bare Ru(0001), reaction Ta(NMe2)5 → C10H29N5Ta* + H* (by C-H scission; Ta(NMe2)5 = pentakis(dimethylamido)tantalum) at a full inhibitor layer of bis(dimethylamino)dimethylsilane (bound by SiMe2(NMe2)2 → SiC6H17N2* + ½ H2; 1.9 per nm²), 1.57 nm² cell; r2SCAN+rVV10 (remark: an unconfirmed saddle; the inhibitors move aside, over an unknown barrier); Bader charge on the reacting Ru atom in the transition state -0.07 e; Bader charge on the reacting C atom in the transition state 0.57 e; Bader charge on the reacting H atom in the transition state -0.22 e